| Formula | Symmetry | System | Theory | Result |
|---|---|---|---|---|
| (100) ferroelectric orthorhombic hafnium oxide surface | - | d_slab = 7.8 Å | DFT-PBEsol | mean NN distance 2.000 Å; film thickness measured between the outermost atomic centers 7.311 Å |
| GaP (gallium phosphide) | - | (110)-cut slab, approx. thickness 12 Å, Sb instead of the outermost P | DFT-PBE | mean NN distance 2.396 Å; distance between the outermost atomic planes 10.97 Å; nearest-neighbor distance between a substituted site and the rest of the film 2.570 Å |
| (112̄0) rhombohedral CuCoSi₄ surface | R3̄m, no. 166 | d_slab = 7.7 Å | DFT-PBEsol | mean NN distance 2.308 Å; film thickness measured between the outermost atomic centers 6.074 Å; minimum interatomic distance 2.249 Å |
| GdYGe2 | Amm2 | (010) surface, 4.3 Å film | DFT-PBEsol | mean NN distance 2.726 Å; film thickness measured between the outermost atomic centers 3.703 Å; minimum interatomic distance 2.558 Å |
| (112̄0) rhombohedral Bi₂AgCoY₂ surface | R3m, no. 160 | d_slab = 9.3 Å | DFT-PBEsol | mean NN distance 2.696 Å; film thickness measured between the outermost atomic centers 7.748 Å; minimum interatomic distance 2.534 Å |
| orthorhombic TiSi (titanium monosilicide) | Cmmm, no. 65 | (010) surface, d_slab = 10.5 Å | DFT-PBE | mean NN distance 2.635 Å; film thickness measured between the outermost atomic centers 8.613 Å; minimum interatomic distance 2.634 Å |
| (101̄0) α-sodium disulfide surface | P6̄2m, no. 189 | d_slab = 17.6 Å | DFT-PBEsol | mean NN distance 2.465 Å; film thickness measured between the outermost atomic centers 15.38 Å; minimum interatomic distance 2.127 Å |
| (110) beta1-ZnNi surface | P4/mmm, no. 123 | d_slab = 7.5 Å | DFT-r2SCAN | mean NN distance 2.450 Å; film thickness measured between the outermost atomic centers 5.882 Å; minimum interatomic distance 2.412 Å |
| (001) rock-salt tantalum carbide surface | Fm3̄m, no. 225 | d_slab = 8.9 Å | DFT-PBEsol | mean NN distance 2.126 Å; film thickness measured between the outermost atomic centers 6.773 Å; minimum interatomic distance 2.040 Å |
| tetragonal PbSnO₂ | P4/nmm, no. 129 | 2D sheet, N = 2 layers | rev-vdW-DF2 | mean NN distance 2.279 Å; distance between the outermost atomic planes 7.607 Å; avg. interlayer spacing 5.266 Å |
| (010) monoclinic AlGa₅As₆ surface | Cm, no. 8 | d_slab = 6.1 Å | DFT-PBE | mean NN distance 2.484 Å; film thickness measured between the outermost atomic centers 4.553 Å; minimum interatomic distance 2.470 Å |
| (112̄0) hexagonal Ag₃Ge surface | P6̄m2, no. 187 | d_slab = 5.7 Å | DFT (LDA) | mean NN distance 2.686 Å; film thickness measured between the outermost atomic centers 4.037 Å; minimum interatomic distance 2.647 Å |
| Mo3ReS8 | Cm | sheet, 2 layers | PBE+D3(BJ) | mean NN distance 2.393 Å; distance between the outermost atomic planes 9.256 Å; avg. interlayer spacing 6.024 Å |
| Sc2CuGeN4 | P-6m2 | (11-20) surface, 6.8 Å film | DFT-PBEsol | mean NN distance 1.903 Å; film thickness measured between the outermost atomic centers 5.933 Å; minimum interatomic distance 1.795 Å |
| In2GaAlN4 | P3m1 | (11-20) surface, 8.4 Å film | DFT-PBE | mean NN distance 1.954 Å; film thickness measured between the outermost atomic centers 7.142 Å; minimum interatomic distance 1.814 Å |
| (100) tetragonal HfCo₂Si₂ surface | I4/mmm, no. 139 | d_slab = 7.4 Å | DFT-PBEsol | mean NN distance 2.314 Å; film thickness measured between the outermost atomic centers 5.866 Å; minimum interatomic distance 2.176 Å |
| (112̄0) rhombohedral NaKF₂ surface | R3̄m, no. 166 | d_slab = 5.2 Å | DFT-PBEsol | mean NN distance 2.349 Å; film thickness measured between the outermost atomic centers 3.766 Å; minimum interatomic distance 2.253 Å |
| trigonal Ag₂F (silver subfluoride) | P3̄m1, no. 164 | (112̄0) surface, d_slab = 7.2 Å | DFT (LDA) | mean NN distance 2.378 Å; film thickness measured between the outermost atomic centers 5.864 Å; minimum interatomic distance 2.359 Å |
| (110) cubic NiPtSi surface | F4̄3m, no. 216 | d_slab = 9.7 Å | DFT-PBEsol | mean NN distance 2.342 Å; film thickness measured between the outermost atomic centers 7.861 Å; minimum interatomic distance 2.300 Å |
| (010) orthorhombic NiPdCoFe₃ surface | Amm2, no. 38 | d_slab = 3.6 Å | DFT-PBEsol | mean NN distance 2.394 Å; film thickness measured between the outermost atomic centers 2.683 Å; minimum interatomic distance 2.325 Å |
| (112̄0) wurtzite gallium nitride surface | P6₃mc, no. 186 | d_slab = 11.1 Å | DFT-PBEsol | mean NN distance 1.906 Å; film thickness measured between the outermost atomic centers 9.580 Å; minimum interatomic distance 1.836 Å |
| tetragonal LaCuOSe (lanthanum copper oxyselenide) | P4/nmm, no. 129 | (100) surface, d_slab = 6.0 Å | DFT-PBEsol | mean NN distance 2.320 Å; film thickness measured between the outermost atomic centers 4.378 Å; minimum interatomic distance 2.244 Å |
| sphalerite (zinc sulfide) | - | (110) surface, d_slab = 7.6 Å | DFT-r2SCAN | mean NN distance 2.273 Å; film thickness measured between the outermost atomic centers 6.004 Å; minimum interatomic distance 2.256 Å |
| Co | Fm-3m | (111) surface, 6.1 Å film | DFT-PBE | mean NN distance 2.457 Å; film thickness measured between the outermost atomic centers 3.986 Å; minimum interatomic distance 2.457 Å |
| (112̄0) trigonal Ga₂PSb surface | P3m1, no. 156 | d_slab = 8.1 Å | DFT-PBEsol | mean NN distance 2.404 Å; film thickness measured between the outermost atomic centers 7.180 Å; minimum interatomic distance 2.306 Å |
| (001) cubic strontium disilicide surface | - | d_slab = 8.1 Å | DFT-r2SCAN | mean NN distance 2.597 Å; film thickness measured between the outermost atomic centers 6.893 Å; minimum interatomic distance 2.310 Å |
| GaAlN2 | Pmc21 | (010) surface, 10.9 Å film | DFT-PBEsol | mean NN distance 1.866 Å; film thickness measured between the outermost atomic centers 8.939 Å; minimum interatomic distance 1.806 Å |
| (112̄0) trigonal Sn₂Si₃C₄Ge surface | P3m1, no. 156 | d_slab = 3.4 Å | DFT-PBE | mean NN distance 1.929 Å; film thickness measured between the outermost atomic centers 3.107 Å; minimum interatomic distance 1.769 Å |
| (101̄0) cinnabar cadmium telluride surface | P3₁21, no. 152 | d_slab = 5.2 Å | DFT-PBEsol | mean NN distance 2.789 Å; film thickness measured between the outermost atomic centers 3.581 Å; minimum interatomic distance 2.781 Å |
| NaCrSe2 | - | (11-20) film, about 8 Å thick (on the ordered crystal's own axes), with Hg for the outermost Na | DFT-PBE | mean NN distance 2.602 Å; distance between the outermost atomic planes 8.337 Å; nearest-neighbor distance between a substituted site and the rest of the film 3.682 Å |
| (0001) ilmenite-type magnesium metastannate surface | - | d_slab = 4.7 Å | DFT-PBEsol | mean NN distance 1.940 Å; film thickness measured between the outermost atomic centers 3.129 Å; minimum interatomic distance 1.908 Å |
| (112̄0) WC-type molybdenum phosphide surface | - | d_slab = 6.5 Å | DFT-PBE | mean NN distance 2.415 Å; film thickness measured between the outermost atomic centers 5.130 Å; minimum interatomic distance 2.380 Å |